DFT results

- BiAsO4 in I41/a, -1% biaxial strain in the (110) plane: DFT-PBEsol low-frequency dielectric constant 28